1. α-cristobalite SiO2(101) with 4.9 single silanols per nm², etch step (*CH2)SiF2(CH3) + HF(g) + H2O(g) → *CH3 + H2O(g) + SiF3(CH3)(g) (HF breaking the last Si-C back bond, with H2O as the proton's relay), 1.63 nm² cell: transition-state theory on ωB97M-V//r²SCAN+rVV10 (remark: r2SCAN+rVV10 missed its lab check on barriers) log10 of the rate constant (s⁻¹) from the adsorbed state at 25 °C -21.3, log10 of the rate constant (s⁻¹) from the adsorbed state at 250 °C -7.1, log10 of the rate constant (s⁻¹) from the adsorbed state at 600 °C 0.5
2. amorphous InGaZnO_x (In/Ga/Zn molar ratio 2/1/3), O atom (bonded to 2 In and 1 Zn at 1.96 to 2.15 Å), defect-free quenched configuration #7: HSE06 on r²SCAN geometries (remark: such values missed their lab check; a learned potential made the glass) nuclear quadrupole coupling constant C_Q of ¹⁷O 3.86 MHz
3. monoclinic HfO2 in P21/c, Ca on Hf's site next to Nb on Hf's site, in its lowest form at each charge: DD-r²SCAN (remark: not checked against measurements) double acceptor level (1-/2-) above Ev 4.68 eV, pressure coefficient of the (-1/-2) transition level relative to the valence band maximum 24 meV/GPa, pressure derivative of the (-1/-2) level depth below the conduction-band minimum -17 meV/GPa
4. amorphous Ga-Zn oxide (Ga:Zn = 1:1), O atom (bonded to 1 Ga and 3 Zn; 4.00 Å from the defect) at an O vacancy (charge +2; the missing O was bonded to 2 Ga and 2 Zn; nearest metals Ga at 2.2 Å, Zn at 2.4 Å, Zn at 2.5 Å, Ga at 2.6 Å and Ga at 3.2 Å): HSE06 on r²SCAN geometries (remark: such values missed their lab check; a learned potential made the glass) nuclear quadrupole coupling constant C_Q of ¹⁷O 2.75 MHz
5. I transfer from adsorbed MoOI3 to the Mo/Si-terminated tetragonal MoSi2(110) surface to give MoOI2* and I*: RPBE//rev-vdW-DF2 activation energy from the adsorbed reactant 0.21 eV
6. ALD surface step H2O* + I* → HI* + OH* on Mo(110) with 6.2 nm⁻² of preadsorbed I, periodic surface cell of 1.12 square nanometres: RPBE//rev-vdW-DF2 (remark: not checked against measurements) energy of reaction with all species adsorbed separately 1.13 eV
7. amorphous InGaZnO_x (In/Ga/Zn molar ratio 1/1/4), Zn atom (bonded to 4 O at 1.90 to 2.05 Å), defect-free quenched configuration #6: r²SCAN (remark: such values missed their lab check; a learned potential made the glass) ⁶⁷Zn NQCC (C_Q) -24.0 MHz, electric-field-gradient (EFG) asymmetry η 0.36
8. c-silicon, complex formed by substitutional B and substitutional Te (B_Si–Te_Si), charge 0, spin 1/2, about Cs symmetry, nucleus: Te with 1 B at 2.40 Å and 3 Si at 2.64 to 2.66 Å, part of the defect, 2.66 Å from the atom with the most spin: r²SCAN on HSE06 geometries (remark: the cell is far too small for this state; sensitive to the k-mesh) Voronoi atomic spin population ρ 0.008 electrons
9. amorphous In-Ga-Zn oxide (In:Ga:Zn = 2:3:1), O atom (bonded to 1 In, 1 Ga and 1 Zn; 3.64 Å from the defect) at an O vacancy (charge 0; the missing O was bonded to 2 In, 1 Ga and 1 Zn; nearest metals In at 1.9 Å, Ga at 2.2 Å, Zn at 2.4 Å, In at 2.8 Å and Ga at 3.5 Å): HSE06 on r²SCAN geometries (remark: such values missed their lab check; a learned potential made the glass) nuclear quadrupole coupling constant C_Q of ¹⁷O 3.71 MHz
10. CH3NC(CH3)(O)NCH3(ads) → CH3NC(CH3)O(ads) + CH3N(ads) on Cu(111): rev-vdW-DF2 (remark: this method missed its lab check) activation energy from the adsorbed reactant 0.32 eV
11. silicon vacancy close to the interface between a SiO2 overlayer and 4H-SiC(11-20), 0.7 Å into 4H-SiC from interface 1, site bonded to 3 C + 1 O: TASK (remark: one site in one model; shallow levels aren't counted; the defect moves or rebonds away from this site; includes a wider rearrangement of the stack) favored charge state with the Fermi energy at the 4H-SiC VBM 2 e, stable charge state at the CBM of 4H-SiC -3 e
12. reaction O2* → 2 O* on Ru(10-15) precovered with 0.6 cymene per nm², 1.69 nm² cell, cymene: p-cymene: harmonic transition-state theory on r²SCAN+rVV10//rev-vdW-DF2 (remark: the same calculation in rev-vdW-DF2 missed its lab check on clean surfaces' barriers; the search may have missed a lower arrangement of the layer) common logarithm of the rate constant of the back reaction in s⁻¹ per site, at 300 °C and unit coverages -20.5
13. alpha-aluminum oxide, complex formed by substitutional Ga on the Al site and substitutional Y on the Al site (Ga_Al–Y_Al), spin-1/2 center with charge -1 and roughly C1 symmetry: r²SCAN on HSE06 geometries (remark: this charge is never the stable one) total net spin on aluminum atoms 0.03 electrons, total net spin on gallium atoms 0.41 electrons, total net spin on oxygen atoms 0.49 electrons, total net spin on yttrium atoms 0.07 electrons
14. conversion of adsorbed CF3C(O)2CHC(CF3)O and adsorbed oxygen into adsorbed CF3C(O)2CC(CF3)O and adsorbed OH on Ir(100): rev-vdW-DF2 TS C···H distance (bond cleavage) 1.44 Å, forming H-O bond distance at the TS 1.27 Å, magnitude of the TS imaginary frequency with the slab atoms held fixed 1541 cm⁻¹, net Bader charge on the adsorbate in the activated complex -1.87 e, zero-point vibrational energy correction to the forward reaction barrier -0.14 eV
15. 2H-aluminum nitride, complex formed by substitutional B on the Al site and substitutional Li on the Al site (B_Al–Li_Al), charge -1, C1 symmetry, atom: the defect's Li, with 4 N as neighbours: r²SCAN (remark: further local modes may be missing) on-site force constant along the stiffest axis (all other atoms fixed) 7.76 eV/Å², second-largest eigenvalue of the single-atom Hessian (all other atoms frozen) 6.70 eV/Å², on-site force constant along the softest direction (all other atoms fixed) 3.33 eV/Å²
16. clean Ge(100)-p(2×2) buckled-dimer surface after addition of 0.8 O atoms per nm², recoil ejection of Ge from the surface, kick along the outward normal to the Ge atom, which has 2 Ge-Ge and 1 Ge-O bonds to the surface and lies 0.07 Å below the highest atom, 1.28 nm² cell at 0 K, one trajectory after a recoil of 6.258 eV, the departing fragment being the kicked atoms with any ligands that hung on them, less any that have broken away: r²SCAN molecular dynamics m_sph of the departing fragment at t = 14.26 fs 0.00 μB, m_sph of the departing fragment at t = 26.61 fs 0.00 μB, m_sph of the departing fragment at t = 43.88 fs 0.23 μB, m_sph of the departing fragment at t = 67.88 fs 0.25 μB, m_sph of the departing fragment at t = 94.88 fs 0.33 μB, m_sph of the departing fragment at t = 127.88 fs 0.20 μB